Re3N (P-6m2) was studied in r²SCAN+SOC + Boltzmann transport (remark: the same calculation in r2SCAN missed its lab check), where its phonon-limited resistivity at 373 K (along a) equals 23.4 μΩ cm, its phonon-limited resistivity at 373 K (along c) equals 15.7 μΩ cm and its phonon-limited resistivity at 373 K (averaged over directions) equals 20.1 μΩ cm.
Within r²SCAN + Boltzmann transport, bct indium metal is found to have a phonon-limited resistivity at 373 K (along a) of 12.4 μΩ cm, a phonon-limited resistivity at 373 K (along c) of 13.3 μΩ cm and a phonon-limited resistivity at 373 K (averaged over directions) of 12.7 μΩ cm.
filled Re3B-type V3PN was studied in r²SCAN + Boltzmann transport (remark: this method missed its lab check; the mean free path is too short for Boltzmann transport to be reliable), where its phonon-limited resistivity at 373 K (along a) equals 79.0 μΩ cm, its phonon-limited resistivity at 373 K (along b) equals 122 μΩ cm, its phonon-limited resistivity at 373 K (along c) equals 66.1 μΩ cm and its phonon-limited resistivity at 373 K (averaged over directions) equals 83.4 μΩ cm.
Within RPBE + Boltzmann transport, Y2Rh3Ge (R-3m) (remark: the same calculation in r2SCAN missed its lab check) is found to have a phonon-limited resistivity at 373 K (along a) of 56.9 μΩ cm, a phonon-limited resistivity at 373 K (along c) of 22.6 μΩ cm and a phonon-limited resistivity at 373 K (averaged over directions) of 37.8 μΩ cm.
211 MAX phase Ta2AlC was studied in r²SCAN+SOC + Boltzmann transport (remark: the same calculation in r2SCAN missed its lab check), where its phonon-limited resistivity at 373 K (along a) equals 15.9 μΩ cm, its phonon-limited resistivity at 373 K (along c) equals 110 μΩ cm and its phonon-limited resistivity at 373 K (averaged over directions) equals 22.3 μΩ cm.
tetragonal tin monophosphide was studied in RPBE + Boltzmann transport (remark: the same calculation in r2SCAN missed its lab check), where its phonon-limited resistivity at 373 K (along a) equals 9.80 μΩ cm, its phonon-limited resistivity at 373 K (along c) equals 87.8 μΩ cm and its phonon-limited resistivity at 373 K (averaged over directions) equals 13.9 μΩ cm.
Li5Ni3N3 (P-62m) was studied in RPBE + Boltzmann transport (remark: the same calculation in r2SCAN missed its lab check), where its phonon-limited resistivity at 373 K (along a) equals 79.8 μΩ cm, its phonon-limited resistivity at 373 K (along c) equals 1.41 μΩ cm and its phonon-limited resistivity at 373 K (averaged over directions) equals 4.09 μΩ cm.
vanadium aluminium carbide MAX phase was studied in RPBE + Boltzmann transport (remark: the same calculation in r2SCAN missed its lab check), where its phonon-limited resistivity at 373 K (along a) equals 19.5 μΩ cm, its phonon-limited resistivity at 373 K (along c) equals 72.9 μΩ cm and its phonon-limited resistivity at 373 K (averaged over directions) equals 25.8 μΩ cm.
CaCu5 (P6/mmm) was studied in r²SCAN + Boltzmann transport (remark: this method missed its lab check), where its phonon-limited resistivity at 373 K (along a) equals 9.30 μΩ cm, its phonon-limited resistivity at 373 K (along c) equals 4.89 μΩ cm and its phonon-limited resistivity at 373 K (averaged over directions) equals 7.15 μΩ cm.
Within r²SCAN + Boltzmann transport, nickeline (NiAs) (P63/mmc) (remark: this method missed its lab check; the lattice has imaginary phonons at 295 K in one or more functionals) is found to have a phonon-limited resistivity at 373 K (along a) of 18.8 μΩ cm, a phonon-limited resistivity at 373 K (along c) of 19.2 μΩ cm and a phonon-limited resistivity at 373 K (averaged over directions) of 18.9 μΩ cm.
LuCd2 (P6/mmm) was studied in PBEsol + Boltzmann transport (remark: the same calculation in r2SCAN missed its lab check; the phonons aren't converged; the lattice has imaginary phonons at 295 K in one or more functionals), where its phonon-limited resistivity at 373 K (along a) equals 22.3 μΩ cm, its phonon-limited resistivity at 373 K (along c) equals 16.7 μΩ cm and its phonon-limited resistivity at 373 K (averaged over directions) equals 20.1 μΩ cm.
Ca2MgPd2 (Immm) was studied in r²SCAN+SOC + Boltzmann transport (remark: the same calculation in r2SCAN missed its lab check), where its phonon-limited resistivity at 373 K (along a) equals 7.85 μΩ cm, its phonon-limited resistivity at 373 K (along b) equals 9.36 μΩ cm, its phonon-limited resistivity at 373 K (along c) equals 11.4 μΩ cm and its phonon-limited resistivity at 373 K (averaged over directions) equals 9.32 μΩ cm.
theta-tantalum(III) nitride was studied in RPBE + Boltzmann transport (remark: the same calculation in r2SCAN missed its lab check), where its phonon-limited resistivity at 373 K (along a) equals 38.9 μΩ cm, its phonon-limited resistivity at 373 K (along c) equals 61.4 μΩ cm and its phonon-limited resistivity at 373 K (averaged over directions) equals 44.3 μΩ cm.
V3B4 (Immm) was studied in PBEsol + Boltzmann transport (remark: the same calculation in r2SCAN missed its lab check), where its phonon-limited resistivity at 373 K (along a) equals 11.0 μΩ cm, its phonon-limited resistivity at 373 K (along b) equals 14.1 μΩ cm, its phonon-limited resistivity at 373 K (along c) equals 13.6 μΩ cm and its phonon-limited resistivity at 373 K (averaged over directions) equals 12.7 μΩ cm.
Ca2MgPt2 (Immm) was studied in PBEsol + Boltzmann transport (remark: the same calculation in r2SCAN missed its lab check), where its phonon-limited resistivity at 373 K (along a) equals 9.94 μΩ cm, its phonon-limited resistivity at 373 K (along b) equals 10.4 μΩ cm, its phonon-limited resistivity at 373 K (along c) equals 15.2 μΩ cm and its phonon-limited resistivity at 373 K (averaged over directions) equals 11.4 μΩ cm.
CrB-type yttrium monosilicide was studied in PBEsol + Boltzmann transport (remark: the same calculation in r2SCAN missed its lab check), where its phonon-limited resistivity at 373 K (along a) equals 86.4 μΩ cm, its phonon-limited resistivity at 373 K (along b) equals 45.7 μΩ cm, its phonon-limited resistivity at 373 K (along c) equals 14.6 μΩ cm and its phonon-limited resistivity at 373 K (averaged over directions) equals 29.5 μΩ cm.
ZrNi2Al5 (I4/mmm) was studied in RPBE + Boltzmann transport (remark: the same calculation in r2SCAN missed its lab check), where its phonon-limited resistivity at 373 K (along a) equals 16.1 μΩ cm, its phonon-limited resistivity at 373 K (along c) equals 36.4 μΩ cm and its phonon-limited resistivity at 373 K (averaged over directions) equals 19.8 μΩ cm.
hexagonal rhenium diboride (P63/mmc) was studied in PBEsol + Boltzmann transport (remark: the same calculation in r2SCAN missed its lab check), where its phonon-limited resistivity at 373 K (along a) equals 16.0 μΩ cm, its phonon-limited resistivity at 373 K (along c) equals 3.90 μΩ cm and its phonon-limited resistivity at 373 K (averaged over directions) equals 7.87 μΩ cm.
YRh2Si2 (I4/mmm) was studied in r²SCAN+SOC + Boltzmann transport (remark: the same calculation in r2SCAN missed its lab check), where its phonon-limited resistivity at 373 K (along a) equals 33.6 μΩ cm, its phonon-limited resistivity at 373 K (along c) equals 15.7 μΩ cm and its phonon-limited resistivity at 373 K (averaged over directions) equals 24.3 μΩ cm.
beta-ZrSi (Cmcm) was studied in r²SCAN+SOC + Boltzmann transport (remark: the same calculation in r2SCAN missed its lab check), where its phonon-limited resistivity at 373 K (along a) equals 19.7 μΩ cm, its phonon-limited resistivity at 373 K (along b) equals 19.0 μΩ cm, its phonon-limited resistivity at 373 K (along c) equals 14.9 μΩ cm and its phonon-limited resistivity at 373 K (averaged over directions) equals 17.6 μΩ cm.
Within r²SCAN+SOC + Boltzmann transport, Al5Mo (R-3c) (remark: the same calculation in r2SCAN missed its lab check) is found to have a phonon-limited resistivity at 373 K (along a) of 26.3 μΩ cm, a phonon-limited resistivity at 373 K (along c) of 26.1 μΩ cm and a phonon-limited resistivity at 373 K (averaged over directions) of 26.2 μΩ cm.
Al3Ir (P63/mmc) was studied in r²SCAN + Boltzmann transport (remark: this method missed its lab check; the lattice has imaginary phonons at 295 K in one or more functionals), where its phonon-limited resistivity at 373 K (along a) equals 30.2 μΩ cm, its phonon-limited resistivity at 373 K (along c) equals 40.0 μΩ cm and its phonon-limited resistivity at 373 K (averaged over directions) equals 32.9 μΩ cm.
Within PBEsol + Boltzmann transport, MgAlSi (Pnma) (remark: the same calculation in r2SCAN missed its lab check) is found to have a phonon-limited resistivity at 373 K (along a) of 37.2 μΩ cm, a phonon-limited resistivity at 373 K (along b) of 9.65 μΩ cm, a phonon-limited resistivity at 373 K (along c) of 12.9 μΩ cm and a phonon-limited resistivity at 373 K (averaged over directions) of 14.4 μΩ cm.
Pt2CuIn (P4/mmm) was studied in PBEsol + Boltzmann transport (remark: the same calculation in r2SCAN missed its lab check), where its phonon-limited resistivity at 373 K (along a) equals 11.2 μΩ cm, its phonon-limited resistivity at 373 K (along c) equals 6.84 μΩ cm and its phonon-limited resistivity at 373 K (averaged over directions) equals 9.26 μΩ cm.